First-principles data

DFT-HSE06 run on AlInAs2(100) (P-4m2) [zincblende (110)]/AlGaAs2(100) (P-4m2) [zincblende (110)] (remark: not checked against measurements) finished: band offset VBM(AlInAs2) − VBM(AlGaAs2) = 0.16 eV, band offset CBM(AlInAs2) − CBM(AlGaAs2) = -0.19 eV
r2SCAN+rVV10 run on film of TiO2(112) (I4_1/amd) on Ta3I7(001) (Cmce) finished: work of separation W_sep = 0.16 J/m^2, minimum distance across the interface d_min = 2.98 Å, interface dipole barrier = 0.35 eV